Calculated properties

SiO2 (silica) (P6_222, No. 180), -2% equibiaxial strain in (0001); Tersoff (force field); total energy per atom referenced to zero strain 3.687 meV/atom; mean in-plane normal stress in the tension-positive convention -2.053 GPa
Ga5PAs4 (R3m), +1.5% biaxial strain in the (0001) plane, other dimensions held; DFT-PBEsol; total energy per atom referenced to zero strain 5.119 meV/atom; mean in-plane normal stress in the tension-positive convention 2.547 GPa
K2SeBr6 (potassium hexabromoselenate) (Fm-3m, No. 225), -0.5% equibiaxial strain in (001); PET-OMAD-S (machine-learned potential); total energy per atom referenced to zero strain 0.107 meV/atom; mean in-plane normal stress in the tension-positive convention -0.110 GPa
ordered Hf0.25Zr0.75O2 (I-42m, No. 121), +0.75% equibiaxial strain in (110); PET-OMat-S (machine-learned potential); total energy per atom referenced to zero strain 0.964 meV/atom; mean in-plane normal stress in the tension-positive convention 1.795 GPa
ordered Mg0.75Zn0.25O (Pm-3m, No. 221), -3% [111] uniaxial strain; DFT-PBE; total energy per atom referenced to zero strain 8.345 meV/atom; stress along the uniaxial loading direction (positive for tension) -8.820 GPa
hexagonal boron nitride, +1.5% equibiaxial strain in (0001); GFN1-xTB (tight binding); total energy per atom referenced to zero strain 13.34 meV/atom; mean in-plane normal stress in the tension-positive convention 15.02 GPa
Sr2MgWO6 (strontium magnesium tungstate) (I4/m, No. 87), under biaxial strain of +2% in the (001) plane, other dimensions fixed; DFT-PBE; total energy per atom referenced to zero strain 8.544 meV/atom; mean in-plane normal stress in the tension-positive convention 5.097 GPa
LiAgF2 (R-3m, No. 166), -1% [1-100] uniaxial strain; MACE-MPA-0 (machine-learned potential); total energy per atom referenced to zero strain 0.312 meV/atom; stress along the uniaxial loading direction (positive for tension) -0.794 GPa
ordered CdSe0.5Te0.5 (P-4m2, No. 115), under biaxial strain of -2.4% in the (001) plane, other dimensions fixed; PBE+SOC; total energy per atom referenced to zero strain 11.49 meV/atom; mean in-plane normal stress in the tension-positive convention -2.504 GPa
InGa2As3 (I-4m2, No. 119), +0.8% equibiaxial strain in (001); RPBE; total energy per atom referenced to zero strain 0.867 meV/atom; mean in-plane normal stress in the tension-positive convention 0.643 GPa
CaHfO2F2 (R3m, No. 160), uniaxial ε_[11-20] = -2.4%, ε⊥ = 0; DFT (LDA); total energy per atom referenced to zero strain 6.260 meV/atom; stress along the uniaxial loading direction (positive for tension) -6.902 GPa
CdZnSe2 (R3m), +3% biaxial strain in the (0001) plane; Stillinger-Weber (force field); total energy per atom referenced to zero strain 17.60 meV/atom; mean in-plane normal stress in the tension-positive convention 3.632 GPa
ordered Ge0.75Si0.25 (P3m1, No. 156), -1.5% [0001] uniaxial strain; DFT-PBE; total energy per atom referenced to zero strain 2.570 meV/atom; stress along the uniaxial loading direction (positive for tension) -2.397 GPa
norsethite BaMgC2O6 (R-3m, No. 166), under biaxial strain of +2.25% in the (10-10) plane, other dimensions fixed; PET-OMAD-S (machine-learned potential); total energy per atom referenced to zero strain 6.340 meV/atom; mean in-plane normal stress in the tension-positive convention 3.526 GPa
BaPbSn2O6 (Amm2, No. 38), +0.8% equibiaxial strain in (001); vdW-DF-C09; total energy per atom referenced to zero strain 1.547 meV/atom; mean in-plane normal stress in the tension-positive convention 2.140 GPa
ordered Ta1.5Nb0.5O5 (Pm, No. 6), under biaxial strain of -3.6% in the (010) plane, other dimensions fixed; DFT-PBE; total energy per atom referenced to zero strain 57.31 meV/atom; mean in-plane normal stress in the tension-positive convention -13.54 GPa
Ta2O5 (tantalum pentoxide) (Pmm2, No. 25), uniaxial ε_[010] = -3.6%, ε⊥ = 0; PET-OMat-S (machine-learned potential); total energy per atom referenced to zero strain 15.72 meV/atom; stress along the uniaxial loading direction (positive for tension) -11.59 GPa
Ba2ZrTiO6 (Amm2, No. 38), under biaxial strain of +3% in the (001) plane, other dimensions fixed; DFT-PBEsol (remark: doubtful); total energy per atom referenced to zero strain 25.92 meV/atom
SnSi2CGe2 (Imm2, No. 44), +3% [001]/[100] shear strain; SevenNet-l3i5 (machine-learned potential) (remark: doubtful: it relaxed to a cell whose proportions differ from the given one's by over 8%); total energy per atom referenced to zero strain 1.984 meV/atom; σ_shear 1.062 GPa
Ir7Pt (Cmmm, No. 65), -2.4% equibiaxial strain in (010); PET-OMAD-S (machine-learned potential); total energy per atom referenced to zero strain 38.58 meV/atom; mean in-plane normal stress in the tension-positive convention -19.12 GPa
SnCuO2, two-dimensional structure, uniaxial Δa/a0 = +0.8%, with a the shortest lattice vector; PET-OMat-S (machine-learned potential); total energy per atom referenced to zero strain 0.333 meV/atom; in-plane uniaxial stress (+ tensile, − compressive) 0.361 N/m
B3N2P (Imm2, No. 44), +3% [001]/[100] shear strain; MACE-MPA-0 (machine-learned potential); total energy per atom referenced to zero strain 3.105 meV/atom; σ_shear 4.128 GPa
C (carbon), two-dimensional structure, both in-plane lattice constants changed by -1.6%; DFT-PBEsol; total energy per atom referenced to zero strain 19.29 meV/atom; mean in-plane 2D stress (positive = tensile) -7.282 N/m
TiSiO4 (Pmma), +1.5% biaxial strain in the (001) plane; vdW-DF-cx; total energy per atom referenced to zero strain 2.290 meV/atom; mean in-plane normal stress in the tension-positive convention 1.202 GPa
Sn4S2SeTe (Pm, No. 6), -1.5% equibiaxial strain in (001); rev-vdW-DF2; total energy per atom referenced to zero strain 3.339 meV/atom; mean in-plane normal stress in the tension-positive convention -1.290 GPa
ordered Sn0.5Si0.5O2 (Pnc2, No. 30), +1.12% [001]/[010] shear strain; rigid-ion Morse (force field); total energy per atom referenced to zero strain 0.375 meV/atom; σ_shear 1.035 GPa
CuAlCl2Br2 (Cm), +2% uniaxial strain along [010]; DFT (LDA); total energy per atom referenced to zero strain 2.148 meV/atom; stress along the uniaxial loading direction (positive for tension) 1.552 GPa
PdNi3 (Cmmm, No. 65), -1.2% equibiaxial strain in (100); MEAM (force field); total energy per atom referenced to zero strain 3.749 meV/atom; mean in-plane normal stress in the tension-positive convention -4.162 GPa
MgZnO2 (Cm), -1.5% uniaxial strain along [100]; rigid-ion Morse (force field); total energy per atom referenced to zero strain 0.655 meV/atom; stress along the uniaxial loading direction (positive for tension) -1.145 GPa
spinel cadmium indate, -2% equibiaxial strain in (110); DFT-PBE; total energy per atom referenced to zero strain 7.313 meV/atom; mean in-plane normal stress in the tension-positive convention -4.011 GPa
WSSe (P-6m2), -3% biaxial strain in the (0001) plane, other dimensions held; PBE+D3(BJ); total energy per atom referenced to zero strain 30.20 meV/atom; mean in-plane normal stress in the tension-positive convention -9.222 GPa
rock-salt ScN (Fm-3m), -0.75% biaxial strain in the (001) plane; SCAN; total energy per atom referenced to zero strain 2.923 meV/atom; mean in-plane normal stress in the tension-positive convention -4.556 GPa